First-principles data

Ti₅Cu₈Ga₃ in Pm3̄m, No. 221 was studied in PBEsol, where its fully quasi-harmonic average linear thermal expansivity at 300 K using the PBEsol functional equals 14.3 ppm/K and its PBEsol share of the thermal expansion from γ > 0 modes offset by γ < 0 modes at 300 K equals 0.00 %.